First-principles data

Calculations on the Fe(100)/VN(100) interface with r²SCAN+rVV10 yield a shortest distance across of 1.90 Å and a contact potential of 0.0436 eV.
Calculations on the Co₂FeAl(100)/LiF(100) interface with r²SCAN+rVV10 yield a shortest distance across of 2.21 Å and an interface dipole of 1.86 eV.
With r²SCAN+rVV10, we obtain for the In(101)/CoAsS(010) interface a shortest distance across of 2.59 Å and an interface dipole of -1.26 eV.
With r²SCAN+rVV10, we obtain for the 6H SiC(0001)B/BaI₂(001) interface a shortest distance across of 2.19 Å.